First-principles data

InAl2N2As in Cm by r²SCAN+SOC -> DOS within ~0.4 eV of E<sub>F</sub> 0.048 states/eV per atom